Computed values

formula	symmetry	system	functional	remark	formation enthalpy [eV]
SnGeSi	P3m1	neutral Si-on-Sn antisite (next to 1 Ge and 3 Si), 24-atom cell, from the pure elements	TPSS	doubtful: it includes the strain energy of another functional's geometry	-0.2
triclinic Ta2NbCN2	P1	neutral point defect Va_Ta (3-fold site), 36-atom cell, from the pure elements	r2SCAN+SOC	doubtful: it includes the strain energy of another functional's geometry	5.4
SnSiGe2	P-4m2	neutral Sn interstitial, 32-atom cell, from the pure elements	MACE-MPA-0 (machine-learned potential)	-	2.5
orthorhombic ordered Sn0.125Si0.375Ge0.5	Amm2	neutral point defect Va_Ge (next to 4 Si), under -2% of biaxial strain in the (001) plane, 32-atom cell, from the pure elements	DFT (PBEsol)	doubtful: it includes the strain energy of another functional's geometry	3.3
delafossite CuScO2	R-3m	neutral Cu vacancy, 28-atom cell, from the pure elements	DFT (PBE)	-	1.1
FeSi-type PtAl	-	neutral point defect Va_Pt, 32-atom cell, Al-rich	DFT (PBEsol)	-	0.1
Sc4AlN5	R-3m	neutral Sc vacancy (site 2 of 2), 40-atom cell, from the pure elements	DFT (PBE)	-	9.3
Pt2S2SeTe	Pm	neutral Se interstitial, 24-atom cell, from the pure elements	PBE+D3(BJ)	-	2.4
tetragonal Ti5Se4	I4/m	neutral point defect C_i, 27-atom cell, Ti-rich	DFT (PBE)	-	1.5
rock-salt ScP	-	neutral point defect Va_P, 32-atom cell, P-rich	SevenNet-l3i5 (machine-learned potential)	-	3.0
rhombohedral CdCl2	R-3m	neutral point defect Va_Cd, 48-atom cell, Cd-rich	PBE+D3(BJ)	-	5.7
trigonal GaAl2N3	P3m1	neutral point defect Va_Al (site 1 of 2), 24-atom cell, from the pure elements	DFT (PBEsol)	-	9.3
trigonal ordered GaSe0.5S0.5	P3m1	neutral point defect Va_Ga (site 8 of 8), 48-atom cell, from the pure elements	PET-OMat-S+D3(BJ) (machine-learned potential)	-	2.9
MnFe2Al	Immm	neutral Al vacancy, under +0.75% of biaxial strain in the (100) plane ({110} on the underlying cubic axes), 32-atom cell, from the pure elements	MACE-MPA-0 (machine-learned potential)	-	3.0
KBa3Ru2O9	P63/mmc	neutral O interstitial, 30-atom cell, from the pure elements	r2SCAN meta-GGA	doubtful: it includes the strain energy of another functional's geometry	0.4
cubic YHg	Pm-3m	neutral point defect Hg_i, 32-atom cell, Y-rich	PET-MAD-S 1.6 (machine-learned potential)	-	3.4